Relaxed structures from a DFT study of Mo on In's site in InAl3As4 (P-43m)

They can include metastable forms and reference structures, such as a clean host or a free molecule. Learned potentials proposed many of the starting structures, and made any amorphous part.

A periodic cell (Al36As48In11Mo, charge -1), relaxed in r2SCAN:
96
Lattice="5.7807 11.5614 5.7807 5.7807 5.7807 -11.5614 -5.7807 11.5614 -5.7807" pbc="T T T"
As 1.422 18.758 -15.917
As 1.505 15.832 -13.071
As 4.26 24.641 -13.079
Mo 5.776 5.792 -11.56
Al 2.886 14.453 -11.565
In -0.007 17.347 -11.582
Al 2.888 20.233 -11.563
As 4.273 10.052 -10.055
As 1.512 13.068 -10.052
As 7.288 13.064 -10.052
As -1.5 15.839 -10.063
As 4.278 15.835 -10.059
As 1.505 18.843 -10.056
As 4.284 21.621 -10.065
As 7.292 18.845 -10.047
Al 5.791 8.64 -8.698
Al 2.89 11.549 -8.673
Al -0.002 14.449 -8.672
Al 5.786 14.454 -8.666
Al 2.891 17.337 -8.667
Al 0.004 20.234 -8.669
Al 5.787 20.235 -8.669
Al 2.894 23.121 -8.671
Al 8.667 23.113 -8.672
Al 5.762 26.036 -8.696
Al 8.695 17.352 -8.643
As 4.257 7.295 -7.3
As 7.277 10.047 -7.293
As 1.497 10.058 -7.28
As -1.52 13.078 -7.303
As 4.264 13.072 -7.293
As 1.501 15.838 -7.28
As 7.289 15.833 -7.285
As 4.271 18.853 -7.287
As 1.501 21.625 -7.277
As 7.291 21.611 -7.274
As 4.269 24.638 -7.294
Al 2.889 8.668 -5.782
In -0.022 11.567 -5.786
In 5.79 11.57 -5.785
Al -2.919 14.42 -5.767
Al 2.891 14.453 -5.774
Al 8.699 14.479 -5.759
In -0.004 17.352 -5.77
In 5.8 17.353 -5.778
Al 2.892 20.237 -5.771
Al 8.694 20.205 -5.789
In 5.776 23.127 -5.783
As 10.155 15.924 -4.368
As 1.508 7.288 -4.269
As -1.509 10.051 -4.275
As 4.281 10.057 -4.28
As 1.504 13.062 -4.273
As 7.295 13.074 -4.273
As -1.512 15.829 -4.286
As 4.283 15.845 -4.278
As 1.506 18.855 -4.263
As 7.293 18.859 -4.26
As 4.271 21.629 -4.27
Al 2.886 5.768 -2.89
Al -0.004 8.672 -2.892
Al -2.915 11.568 -2.914
Al 2.893 11.556 -2.888
Al -0.004 14.453 -2.891
Al 5.787 14.456 -2.887
Al -2.888 17.333 -2.887
Al 2.889 17.34 -2.884
Al 8.698 17.319 -2.923
Al 5.776 20.232 -2.891
Al 0.018 20.259 -2.858
Al 2.857 23.1 -2.861
As 1.507 4.271 -1.505
As -1.512 7.288 -1.511
As 4.266 7.291 -1.514
As 1.504 10.054 -1.501
As -1.518 13.071 -1.517
As 4.272 13.072 -1.507
As 1.496 15.839 -1.495
As 7.29 15.846 -1.507
As 4.263 18.857 -1.506
As 1.408 21.707 -1.403
In -0.003 5.774 -0.001
Al 2.895 8.674 0.01
In -0.002 11.571 -0.002
In 5.781 11.572 0.02
Al 2.89 14.453 0.009
Al 8.666 14.451 0.001
In 5.776 17.345 -0.002
In 0 17.373 0.001
Al 2.862 20.257 -0.015
As 4.276 10.055 1.513
As 7.298 13.075 1.515
As 4.284 15.831 1.511
As 1.517 18.857 1.518
Al 5.772 14.426 2.914
As 4.357 12.985 4.357

A periodic cell (Al36As48In11Mo, charge -2, atomic moments summing to 3.4 μB), relaxed in r2SCAN:
96
Lattice="5.7807 11.5614 5.7807 5.7807 5.7807 -11.5614 -5.7807 11.5614 -5.7807" pbc="T T T"
As 1.486 18.826 -15.854
As 1.502 15.835 -13.078
Al 2.882 14.453 -11.568
In -0.002 17.348 -11.581
Al 2.894 20.238 -11.567
As 4.279 10.041 -10.06
As 1.51 13.064 -10.053
As -1.502 15.835 -10.065
As 4.285 15.832 -10.065
As 1.511 18.847 -10.056
As 4.279 21.622 -10.058
Al 5.811 8.637 -8.7
Al 2.896 11.542 -8.679
Al -0.008 14.438 -8.669
Al 5.792 14.455 -8.663
Al 2.895 17.331 -8.675
Al 0.001 20.229 -8.669
Al 5.794 20.235 -8.674
Al 2.889 23.12 -8.662
Al 5.751 26.038 -8.702
As 4.266 7.289 -7.307
As 1.498 10.054 -7.282
As 7.277 10.061 -7.282
As -1.527 13.07 -7.295
As 4.269 13.067 -7.293
As 1.501 15.832 -7.289
As 7.298 15.833 -7.281
As 4.277 18.848 -7.298
As 1.503 21.612 -7.277
As 7.288 21.618 -7.28
As 4.266 24.634 -7.287
Al 2.892 8.658 -5.787
In -0.02 11.567 -5.784
In 5.787 11.57 -5.772
Al -2.922 14.416 -5.75
Al 2.892 14.448 -5.779
In 0.006 17.349 -5.776
In 5.8 17.348 -5.782
Al 2.903 20.227 -5.774
Al 8.703 20.197 -5.809
In 5.774 23.124 -5.792
Al 8.704 14.478 -5.747
As 1.507 7.284 -4.271
As -1.517 10.054 -4.28
As 4.273 10.053 -4.28
As 1.505 13.066 -4.27
As 7.287 13.067 -4.266
As -1.502 15.841 -4.286
As 4.286 15.832 -4.28
As 10.088 15.861 -4.306
As 1.515 18.846 -4.277
As 7.308 18.844 -4.272
As 4.287 21.618 -4.278
Al 2.881 5.762 -2.885
Al -0.009 8.672 -2.898
Al -2.923 11.583 -2.923
Al 2.886 11.55 -2.885
Al 5.788 14.447 -2.877
Al -0.007 14.457 -2.887
Al -2.878 17.336 -2.878
Al 2.9 17.338 -2.893
Al 8.703 17.301 -2.923
Al 5.787 20.217 -2.906
Al 0.033 20.257 -2.861
Al 2.858 23.081 -2.86
As 1.503 4.26 -1.502
As -1.513 7.283 -1.513
As 4.267 7.286 -1.512
As 1.497 10.051 -1.497
As -1.515 13.069 -1.515
As 4.264 13.067 -1.505
As 1.504 15.841 -1.503
As 7.287 15.836 -1.495
As -1.51 18.865 -1.511
As 4.275 18.853 -1.516
As 1.477 21.638 -1.479
Mo 0.001 0.012 -0.005
In -0.001 5.771 -0.001
Al 2.898 8.674 0.011
In -0.001 11.588 -0.001
In 5.78 11.567 0.017
Al 8.656 14.435 0.007
Al 2.888 14.455 0.012
In 5.772 17.343 -0.01
In -0.001 17.364 -0.002
Al 2.86 20.257 -0.031
As 1.51 7.281 1.51
As 4.281 10.053 1.515
As 1.516 13.06 1.515
As 7.289 13.063 1.527
As 4.284 15.838 1.505
As 1.508 18.861 1.507
Al 2.928 11.58 2.927
Al 5.753 14.416 2.922
Al 2.88 17.333 2.878
As 4.293 13.047 4.292

A periodic cell (Al36As48In11Mo, atomic moments summing to 2.4 μB), relaxed in r2SCAN:
96
Lattice="5.7807 11.5614 5.7807 5.7807 5.7807 -11.5614 -5.7807 11.5614 -5.7807" pbc="T T T"
Al 0.023 14.483 -14.465
Al 2.89 11.557 -14.444
As 1.513 15.847 -13.053
As 4.264 24.643 -13.071
In -0.029 11.595 -11.556
Al 2.892 14.454 -11.555
In 0 17.359 -11.564
Al 2.89 20.238 -11.563
In 5.779 23.148 -11.558
As 4.278 10.056 -10.064
As -1.495 15.842 -10.057
As 4.275 15.848 -10.057
As 1.507 18.86 -10.052
As 7.27 18.866 -10.065
As 4.27 21.635 -10.062
As 1.509 13.073 -10.048
As 7.29 13.072 -10.049
Al 2.908 5.797 -8.702
Al 5.785 8.641 -8.706
Al -0.008 8.684 -8.665
Al 2.891 11.554 -8.67
Al 0.011 14.466 -8.663
Al 5.776 14.458 -8.673
Al 2.886 17.347 -8.668
Al 8.639 17.348 -8.69
Al 5.771 20.249 -8.671
Al 2.889 23.137 -8.674
Al -2.911 11.578 -8.637
As 4.272 7.298 -7.297
As 7.283 10.04 -7.31
As 1.506 10.059 -7.281
As -1.5 13.082 -7.285
As 4.267 13.077 -7.293
As 1.503 15.857 -7.267
As 7.27 15.854 -7.289
As 4.255 18.873 -7.287
As 10.01 18.85 -7.309
As 1.5 21.638 -7.283
As 7.266 21.634 -7.272
As 4.269 24.664 -7.307
Al 2.892 2.905 -5.783
In 0.011 5.798 -5.792
Al -2.882 8.691 -5.752
Al 2.899 8.678 -5.778
In 0.01 11.577 -5.777
In 5.796 11.575 -5.8
Al -2.912 14.425 -5.775
Al 2.892 14.461 -5.774
Al 8.692 14.497 -5.79
In -0.007 17.364 -5.756
In 5.766 17.364 -5.787
Al 8.654 20.244 -5.779
Al 2.876 20.252 -5.768
As 1.523 7.288 -4.268
As -1.475 10.062 -4.264
As 4.29 10.072 -4.282
As -4.308 12.945 -4.318
As 1.514 13.078 -4.265
As 7.304 13.094 -4.289
As -1.52 15.824 -4.278
As 4.274 15.854 -4.275
As 10.159 15.919 -4.344
As 7.273 18.864 -4.275
As 4.252 21.64 -4.256
As 1.496 18.883 -4.241
Al -0.003 2.896 -2.889
Al 2.9 5.774 -2.883
Al 0.021 8.673 -2.881
Al 5.783 8.683 -2.888
Al -2.872 11.547 -2.88
Al 2.899 11.564 -2.888
Al 0.003 14.46 -2.885
Al 5.786 14.464 -2.9
Al -2.89 17.337 -2.891
Al 2.889 17.354 -2.881
Al -0.006 20.281 -2.847
As 1.503 4.276 -1.499
As -1.506 7.295 -1.509
As 4.274 7.299 -1.502
As 1.517 10.065 -1.495
As -1.509 13.082 -1.511
As 4.275 13.087 -1.512
As 1.501 15.853 -1.5
As 7.3 15.852 -1.527
As 4.266 18.871 -1.502
As 1.453 21.695 -1.377
In 0 5.791 0
Al 2.898 8.678 0.013
In -0.007 11.574 -0.008
In 5.777 11.584 0.003
Al 2.889 14.464 0.003
As 4.276 10.078 1.51
As 7.289 13.083 1.51
As 4.287 15.845 1.502
As 1.517 18.853 1.516
Mo 5.72 11.652 5.719

A periodic cell (Al18As24In5Mo, charge +2, net moment 1 μB), relaxed in HSE06:
48
Lattice="-5.7807 -5.7807 5.7807 -5.7807 5.7807 5.7807 -5.7807 0 -11.5614" pbc="T T T"
Al -8.662 0.066 -8.673
As -7.286 1.52 -7.26
Mo -11.56 -5.755 -5.78
Al -8.641 -2.883 -5.85
In -5.773 -0.003 -5.756
Al -8.659 2.899 -5.728
As -10.152 -4.33 -4.393
As -7.299 -1.533 -4.293
As -10.04 1.488 -4.281
Al -11.605 -2.884 -2.883
Al -8.653 -0.018 -2.895
Al -2.891 -0.047 -2.899
Al -11.487 2.9 -2.901
Al -5.772 2.875 -2.883
As -7.301 -4.276 -1.552
As -10.035 -1.544 -1.538
As -4.299 -1.5 -1.512
As -13.033 1.523 -1.544
As -7.283 1.495 -1.51
As -10.048 4.293 -1.497
Al -8.663 -2.918 -0.009
In -11.524 -0.009 -0.04
In -5.798 -0.007 0.014
Al -8.664 2.883 -0.01
As -10.03 -4.277 1.528
As -13.026 -1.498 1.489
As -7.287 -1.541 1.514
As -10.044 1.495 1.489
As -4.298 1.526 1.524
As -7.278 4.296 1.473
Al -5.726 -2.889 2.86
Al -14.437 -0.049 2.874
Al -8.674 -0.019 2.872
Al -11.558 2.876 2.859
Al -5.844 2.903 2.879
As -4.246 -1.496 4.237
As -10.027 -1.535 4.27
As -7.287 1.487 4.26
As -7.176 -4.334 4.377
As -4.397 4.35 4.395
In -11.552 -0.004 5.728
Al -8.67 2.893 5.709
Al -8.684 -2.882 5.83
In -5.768 0.008 5.765
As -10.043 1.513 7.244
As -7.166 4.343 7.157
As -7.298 -1.485 7.298
Al -8.665 0.061 8.653

A periodic cell (Al18As24In5Mo, charge +1, net moment 2 μB), relaxed in HSE06:
48
Lattice="-5.7807 -5.7807 5.7807 -5.7807 5.7807 5.7807 -5.7807 0 -11.5614" pbc="T T T"
Al -8.664 0.043 -8.672
As -7.297 1.527 -7.266
Al -8.67 -2.89 -5.821
In -5.784 -0.001 -5.769
Al -8.681 2.91 -5.747
As -10.128 -4.338 -4.351
As -7.301 -1.526 -4.286
As -10.049 1.496 -4.274
Al -11.595 -2.891 -2.898
Al -8.666 -0.013 -2.892
Al -2.885 -0.024 -2.885
Al -11.521 2.91 -2.907
Al -5.774 2.878 -2.885
As -7.299 -4.283 -1.527
As -10.051 -1.534 -1.526
As -4.291 -1.504 -1.511
As -13.049 1.529 -1.532
As -7.286 1.496 -1.505
As -10.052 4.286 -1.499
Al -8.668 -2.908 -0.003
In -11.548 -0.004 -0.027
In -5.786 -0.003 0.015
Al -8.669 2.885 -0.002
As -1.438 -1.426 1.432
As -10.041 -4.283 1.518
As -13.045 -1.502 1.502
As -7.285 -1.531 1.517
As -10.052 1.496 1.499
As -4.292 1.529 1.527
As -7.285 4.288 1.49
Al -5.747 -2.892 2.89
Al -14.453 -0.025 2.876
Al -8.673 -0.013 2.884
Al -11.566 2.878 2.876
Al -5.819 2.913 2.901
As -7.213 -4.34 4.347
As -10.036 -1.528 4.278
As -4.26 -1.489 4.256
As -7.29 1.496 4.268
Al -8.66 2.906 5.742
Mo -5.785 -5.767 5.786
Al -8.667 -2.89 5.816
In -11.551 -0.002 5.758
In -5.778 0.006 5.776
As -7.299 -1.483 7.297
As -10.044 1.524 7.263
Al -8.676 0.042 8.668
As -10.131 -1.419 10.132

A periodic cell (Al18As24In5Mo, charge -1), relaxed in HSE06:
48
Lattice="-5.7807 -5.7807 5.7807 -5.7807 5.7807 5.7807 -5.7807 0 -11.5614" pbc="T T T"
Al -8.652 -0.008 -8.688
As -7.293 1.521 -7.29
Al -8.696 -2.911 -5.779
In -5.779 0.002 -5.802
Al -8.698 2.917 -5.804
As -10.134 -4.353 -4.367
As -7.289 -1.506 -4.292
As -10.053 1.511 -4.277
Al -11.549 -2.916 -2.928
Al -5.788 -2.888 -2.893
Al -8.673 -0.002 -2.899
Al -2.862 0.022 -2.864
Al -11.581 2.918 -2.924
As -7.295 -4.283 -1.511
As -10.062 -1.512 -1.515
As -4.266 -1.515 -1.517
As -13.063 1.519 -1.52
As -7.282 1.504 -1.508
As -10.046 4.273 -1.519
As -15.905 -1.416 -1.434
Al -8.67 -2.889 -0.002
In -11.574 -0.002 -0.011
In -5.76 -0.001 0
Al -8.669 2.899 -0.001
As -1.438 -1.419 1.429
As -10.047 -4.284 1.503
As -13.071 -1.512 1.51
As -7.275 -1.508 1.506
As -10.057 1.503 1.503
As -4.275 1.519 1.516
As -7.29 4.277 1.513
Al -11.553 -2.888 2.885
Al -5.793 -2.915 2.92
Al -14.478 0.02 2.856
Al -8.667 -0.003 2.893
Al -5.76 2.919 2.919
As -10.049 -1.509 4.285
As -4.269 -1.502 4.267
As -7.288 1.511 4.272
As -7.206 -4.355 4.361
Al -8.642 -2.913 5.773
In -11.557 0.003 5.79
In -5.778 0.001 5.776
Al -8.645 2.913 5.802
Mo -5.781 5.776 5.781
As -7.288 -1.5 7.286
As -10.05 1.519 7.287
Al -8.686 -0.007 8.682

A periodic cell (Al18As24In5Mo, charge -2, net moment 5 μB), relaxed in HSE06:
48
Lattice="-5.7807 -5.7807 5.7807 -5.7807 5.7807 5.7807 -5.7807 0 -11.5614" pbc="T T T"
As -7.314 1.483 -7.32
Al -8.739 -2.931 -5.775
In -5.803 -0.007 -5.822
Al -8.727 2.888 -5.841
As -10.105 -4.298 -4.301
As -7.309 -1.507 -4.305
As -10.09 1.5 -4.296
Al -11.578 -2.925 -2.942
Al -5.816 -2.886 -2.896
Al -8.708 -0.008 -2.917
Al -2.884 0.022 -2.882
Al -11.632 2.888 -2.929
Al -5.805 2.895 -2.92
As -7.319 -4.284 -1.51
As -10.099 -1.505 -1.518
As -4.277 -1.525 -1.527
As -13.109 1.484 -1.509
As -7.311 1.5 -1.531
As -10.081 4.252 -1.538
Al -8.699 -2.877 -0.014
In -11.609 -0.014 -0.006
In -5.787 -0.012 -0.034
Mo -0.025 0.005 -0.024
Al -8.7 2.887 -0.017
As -10.084 -4.286 1.476
As -13.119 -1.523 1.491
As -7.295 -1.501 1.483
As -10.091 1.5 1.496
As -4.291 1.484 1.475
As -7.317 4.253 1.502
Al -2.884 -0.05 2.831
Al -14.514 0.022 2.846
Al -5.822 -2.93 2.905
Al -8.692 -0.007 2.879
Al -5.771 2.885 2.893
As -7.297 -4.295 4.268
As -10.091 -1.506 4.268
As -4.296 -1.518 4.252
As -7.312 1.5 4.263
As -4.334 4.269 4.282
Al -8.663 -2.927 5.741
In -11.595 -0.006 5.784
In -5.807 -0.033 5.761
Al -8.67 2.891 5.809
As -7.278 4.278 7.241
As -7.323 -1.512 7.272
As -10.084 1.483 7.283
Al -8.736 -0.048 8.696

A periodic cell (Al18As24In5Mo, charge +3), relaxed in HSE06 with forces of up to 0.15 eV/Å left:
48
Lattice="-5.7807 -5.7807 5.7807 -5.7807 5.7807 5.7807 -5.7807 0 -11.5614" pbc="T T T"
As -7.152 -1.371 -10.183
Al -8.688 0.097 -8.649
As -7.299 1.531 -7.244
Al -8.638 -2.87 -5.854
Mo -11.562 -5.747 -5.769
In -5.791 -0.007 -5.737
Al -8.658 2.895 -5.695
As -10.172 -4.367 -4.382
As -7.307 -1.545 -4.272
As -10.049 1.481 -4.278
Al -11.633 -2.866 -2.864
Al -2.917 -0.059 -2.909
Al -8.658 -0.023 -2.886
Al -11.461 2.888 -2.879
Al -5.786 2.866 -2.88
As -7.299 -4.279 -1.541
As -10.031 -1.555 -1.536
As -4.309 -1.49 -1.5
As -13.032 1.534 -1.537
As -7.295 1.493 -1.503
As -10.056 4.306 -1.483
Al -8.67 -2.932 -0.001
In -11.513 -0.009 -0.04
In -5.822 -0.012 0.026
Al -8.669 2.875 -0.002
As -10.043 -4.278 1.533
As -7.305 -1.552 1.528
As -13.023 -1.486 1.49
As -10.044 1.492 1.497
As -4.314 1.533 1.528
As -7.282 4.309 1.472
Al -5.71 -2.869 2.856
Al -14.421 -0.06 2.897
Al -8.682 -0.024 2.879
Al -11.558 2.865 2.871
Al -5.877 2.893 2.869
As -4.249 -1.488 4.247
As -10.033 -1.547 4.266
As -7.288 1.481 4.268
As -7.169 -4.376 4.388
In -11.544 -0.005 5.728
Al -8.68 2.889 5.69
In -5.775 0.006 5.772
Al -8.701 -2.868 5.851
As -10.04 1.528 7.245
As -7.305 -1.477 7.303
Al -8.649 0.093 8.641
As -10.2 -1.364 10.184

A periodic cell (Al18As24In5Mo, charge -3), relaxed in HSE06:
48
Lattice="-5.7807 -5.7807 5.7807 -5.7807 5.7807 5.7807 -5.7807 0 -11.5614" pbc="T T T"
As -10.04 -1.495 -7.295
As -7.275 1.522 -7.31
Al -8.723 -2.941 -5.777
In -5.76 0.016 -5.799
Al -8.678 2.925 -5.833
Mo -11.566 5.666 -5.771
As -10.147 -4.41 -4.424
As -7.302 -1.486 -4.317
As -10.039 1.532 -4.287
Al -11.533 -2.957 -2.995
Al -5.795 -2.838 -2.903
Al -14.448 0.025 -2.876
Al -8.665 0.015 -2.9
Al -11.587 2.931 -2.942
Al -2.862 0.049 -2.846
As -7.293 -4.249 -1.518
As -10.074 -1.511 -1.546
As -4.272 -1.501 -1.507
As -15.843 -1.386 -1.466
As -13.047 1.532 -1.517
As -7.271 1.539 -1.524
As -10.04 4.291 -1.544
Al -8.654 -2.817 -0.011
In -11.546 0.007 -0.022
In -5.774 0.012 -0.002
Al -8.664 2.933 -0.009
As -10.026 -4.245 1.491
As -13.049 -1.501 1.491
As -7.237 -1.509 1.527
As -1.5 -1.409 1.463
As -10.052 1.534 1.504
As -4.285 1.539 1.504
As -7.292 4.296 1.52
Al -14.461 0.043 2.826
Al -11.528 -2.84 2.879
Al -8.654 0.012 2.877
Al -2.879 0.032 2.857
Al -5.743 2.943 2.932
Al -5.785 -2.962 2.979
As -10.018 -1.492 4.291
As -7.293 1.533 4.273
As -7.171 -4.414 4.406
Al -8.598 -2.941 5.756
In -11.56 0.008 5.772
In -5.77 0.009 5.767
Al -8.656 2.917 5.815
As -7.278 -1.493 7.273
As -10.054 1.513 7.294

A periodic cell (Al18As24In5Mo, charge -3, net moment 4 μB), relaxed in HSE06:
48
Lattice="-5.7807 -5.7807 5.7807 -5.7807 5.7807 5.7807 -5.7807 0 -11.5614" pbc="T T T"
As -10.049 -1.49 -7.289
As -7.267 1.507 -7.299
Al -8.707 -2.922 -5.776
In -5.751 0.003 -5.808
Al -8.693 2.91 -5.839
Mo -11.56 5.72 -5.78
As -10.069 -4.303 -4.312
As -7.282 -1.483 -4.312
As -10.043 1.524 -4.283
Al -11.537 -2.926 -2.955
Al -5.786 -2.836 -2.891
Al -14.454 0.006 -2.884
Al -8.658 0.009 -2.897
Al -2.866 0.043 -2.875
Al -11.594 2.914 -2.933
As -7.275 -4.252 -1.494
As -15.814 -1.471 -1.526
As -10.071 -1.488 -1.525
As -4.242 -1.504 -1.511
As -13.051 1.506 -1.499
As -7.269 1.539 -1.524
As -10.04 4.28 -1.545
Al -8.658 -2.819 -0.009
In -11.555 -0.003 0.007
In -5.766 -0.003 -0.03
Al -8.664 2.933 -0.01
As -10.044 -4.25 1.475
As -13.08 -1.5 1.492
As -7.246 -1.485 1.507
As -1.514 -1.481 1.512
As -10.053 1.535 1.505
As -4.278 1.51 1.483
As -7.288 4.281 1.523
Al -5.786 -2.925 2.94
Al -11.54 -2.836 2.867
Al -14.457 0.046 2.857
Al -8.664 0.005 2.879
Al -2.873 0.008 2.863
Al -5.734 2.92 2.918
As -7.255 -4.304 4.295
As -10.04 -1.489 4.289
As -7.287 1.527 4.268
Al -8.615 -2.919 5.758
In -11.57 -0.006 5.784
In -5.771 0.02 5.766
Al -8.638 2.909 5.825
As -7.269 -1.486 7.268
As -10.066 1.504 7.284

A periodic cell (Al18As24In5Mo, charge -1, net moment 2 μB), relaxed in HSE06:
48
Lattice="-5.7807 -5.7807 5.7807 -5.7807 5.7807 5.7807 -5.7807 0 -11.5614" pbc="T T T"
As -7.282 1.511 -7.297
Al -8.689 -2.921 -5.789
In -5.772 0.007 -5.796
Al -8.675 2.918 -5.813
Mo -11.556 5.715 -5.78
As -10.109 -4.366 -4.377
As -7.296 -1.501 -4.301
As -10.055 1.528 -4.286
Al -11.545 -2.936 -2.948
Al -5.795 -2.879 -2.899
Al -14.437 0.007 -2.899
Al -8.673 0.011 -2.906
Al -2.875 0.012 -2.855
Al -11.586 2.934 -2.928
As -7.299 -4.275 -1.518
As -10.058 -1.517 -1.534
As -4.284 -1.511 -1.505
As -15.831 -1.411 -1.484
As -13.048 1.516 -1.523
As -7.28 1.51 -1.507
As -10.048 4.279 -1.523
Al -8.667 -2.876 -0.003
In -11.557 -0.005 -0.021
In -5.777 -0.001 0.015
Al -8.671 2.901 -0.003
As -10.04 -4.274 1.508
As -13.055 -1.511 1.5
As -7.275 -1.517 1.526
As -1.507 -1.412 1.473
As -10.059 1.509 1.502
As -4.291 1.522 1.522
As -7.295 4.282 1.516
Al -14.467 0.01 2.849
Al -11.546 -2.881 2.891
Al -5.793 -2.939 2.942
Al -8.664 0.01 2.898
Al -2.901 0.003 2.89
Al -5.763 2.933 2.925
As -10.041 -1.504 4.29
As -4.278 -1.505 4.276
As -7.292 1.529 4.287
As -7.224 -4.372 4.372
Al -8.648 -2.924 5.779
In -11.567 0.002 5.783
In -5.779 -0.001 5.776
Al -8.67 2.919 5.816
As -7.28 -1.504 7.277
As -10.063 1.504 7.29

A periodic cell (Al18As24In5Mo, charge -1, net moment 4 μB), relaxed in HSE06:
48
Lattice="-5.7807 -5.7807 5.7807 -5.7807 5.7807 5.7807 -5.7807 0 -11.5614" pbc="T T T"
As -7.312 1.519 -7.284
Al -8.696 -2.949 -5.773
In -5.802 0 -5.81
Al -8.692 2.953 -5.809
Mo -11.559 5.764 -5.781
As -10.046 -4.371 -4.271
As -7.301 -1.512 -4.3
As -10.062 1.54 -4.29
Al -11.543 -2.947 -2.925
Al -5.796 -2.883 -2.888
Al -14.414 -0.006 -2.924
Al -8.677 0.014 -2.915
Al -2.911 0.008 -2.916
Al -11.583 2.947 -2.918
As -7.265 -4.275 -1.472
As -10.059 -1.508 -1.532
As -4.282 -1.5 -1.516
As -13.043 1.508 -1.523
As -7.281 1.506 -1.515
As -10.047 4.275 -1.504
Al -8.67 -2.871 -0.001
In -11.554 -0.002 -0.014
In -5.78 -0.002 0.006
Al -8.67 2.887 -0.003
As -10.076 -4.275 1.468
As -13.057 -1.495 1.509
As -7.275 -1.508 1.525
As -1.517 -1.405 1.514
As -10.06 1.507 1.511
As -4.296 1.509 1.52
As -7.294 4.278 1.496
Al -5.795 -2.951 2.918
Al -11.547 -2.883 2.881
Al -14.429 0.01 2.911
Al -8.661 0.012 2.906
Al -2.926 -0.008 2.918
Al -5.761 2.948 2.911
As -7.289 -4.379 4.269
As -10.036 -1.516 4.29
As -4.3 -1.533 4.297
As -7.279 1.54 4.284
Al -8.64 -2.951 5.767
In -11.536 -0.004 5.797
In -5.779 0.006 5.776
Al -8.649 2.949 5.804
As -7.258 -1.53 7.258
As -10.03 1.514 7.275
As -10.046 -1.403 10.038

A periodic cell (Al18As24In5Mo, charge -2, net moment 3 μB), relaxed in HSE06:
48
Lattice="-5.7807 -5.7807 5.7807 -5.7807 5.7807 5.7807 -5.7807 0 -11.5614" pbc="T T T"
As -7.335 1.508 -7.351
As -10.007 -1.489 -7.297
Al -8.701 -2.916 -5.78
In -5.844 0.005 -5.837
Al -8.716 2.896 -5.821
As -10.057 -4.387 -4.354
As -7.299 -1.506 -4.285
As -10.106 1.5 -4.322
Al -11.553 -2.963 -2.975
Al -11.626 2.948 -2.989
Al -5.83 -2.904 -2.88
Al -8.711 0.004 -2.926
Al -3.038 -0.043 -2.923
Al -5.806 2.889 -2.91
As -10.093 -1.526 -1.558
As -13.092 1.526 -1.569
As -7.356 -4.264 -1.489
As -4.368 -1.519 -1.475
As -7.327 1.509 -1.53
As -10.099 4.265 -1.535
As -15.891 -1.433 -1.448
In -11.595 0.007 -0.066
Al -8.676 -2.798 0.04
Al -8.716 2.888 -0.017
In -5.934 -0.049 0.057
As -1.394 -1.347 1.325
As -10.124 -4.274 1.436
As -13.084 -1.507 1.471
As -10.109 1.501 1.484
As -4.364 1.5 1.503
As -7.338 4.274 1.508
As -7.244 -1.622 1.619
Al -8.676 -0.047 2.802
Al -2.882 -0.028 2.782
Al -14.472 -0.011 2.88
Al -5.813 2.911 2.936
Al -5.254 -3.628 3.598
As -7.575 -4.229 4.151
As -10.127 -1.463 4.266
As -7.352 1.5 4.256
Mo -5.795 -5.481 5.485
In -5.819 -0.032 5.717
Al -8.781 -2.899 5.774
In -11.615 0.032 5.799
Al -8.653 2.953 5.796
As -7.291 -1.56 7.237
As -10.007 1.472 7.249
Al -8.685 -0.053 8.648

A periodic cell (Al18As24In5Mo, net moment 1 μB), relaxed in HSE06:
48
Lattice="-5.7807 -5.7807 5.7807 -5.7807 5.7807 5.7807 -5.7807 0 -11.5614" pbc="T T T"
Al -8.65 0.017 -8.687
As -7.286 1.517 -7.28
As -10.131 4.351 -7.208
Al -8.68 -2.897 -5.798
In -5.772 0.003 -5.782
Al -8.686 2.906 -5.782
As -10.127 -4.338 -4.36
As -7.292 -1.51 -4.291
As -10.048 1.501 -4.276
Al -11.57 -2.903 -2.913
Al -5.787 -2.892 -2.902
Al -8.667 -0.006 -2.893
Al -2.87 -0.006 -2.867
Al -11.553 2.91 -2.916
As -7.302 -4.28 -1.526
As -10.056 -1.52 -1.52
As -4.279 -1.513 -1.51
As -13.059 1.522 -1.525
As -7.281 1.501 -1.504
As -10.05 4.278 -1.512
Al -8.669 -2.896 -0.003
In -11.562 -0.003 -0.02
In -5.772 -0.002 0.01
Al -8.668 2.894 -0.003
As -10.038 -4.28 1.518
As -13.058 -1.51 1.502
As -7.28 -1.518 1.511
As -10.056 1.503 1.497
As -4.282 1.523 1.521
As -7.287 4.281 1.504
Al -11.554 -2.892 2.893
Al -5.772 -2.903 2.905
Al -14.469 -0.007 2.86
Al -8.671 -0.005 2.885
Al -5.788 2.912 2.911
As -10.044 -1.512 4.281
As -4.26 -1.492 4.258
As -7.292 1.502 4.27
As -7.214 -4.338 4.356
Mo -5.783 -5.772 5.782
Al -8.66 -2.897 5.793
In -11.563 0.002 5.77
In -5.778 0.002 5.776
Al -8.655 2.904 5.779
As -7.214 4.348 7.207
As -7.298 -1.489 7.297
As -10.056 1.515 7.276
Al -8.69 0.017 8.682
